First-principles data

Calculations on the band of the symmetric C-H stretch of CH2 bonded to two C (mixed with the symmetric C-H stretch of CH3 bonded to C; one mode per cell) at the reacting site before the step O-H* + O-Si(nPr)Cl2* → (O)2Si(nPr)Cl* + HCl (earlier: Si(nPr)Cl3 binds at O-H and loses Cl as HCl) on amorphous SiO₂ slab bearing 4.1 OH per square nanometer of surface (cell area 1.5 nm²) with rev-vdW-DF2 (remark: one small patch, and a learned potential made the glass) yield an average interatomic distance in the bonds that stretch of 1.104 angstrom.